{"compound": "Cd4GeSiO8", "space_group": "P2/m", "system": "+2.4% biaxial strain in the (010) plane, other dimensions held", "method": "GW (G₀W₀@PBE)", "calculated band-gap energy [eV]": 1.3}
{"compound": "Ca2B2SiO7", "space_group": "P-42_1m", "method": "SCAN", "calculated minimum vertical band gap [eV]": 6.612}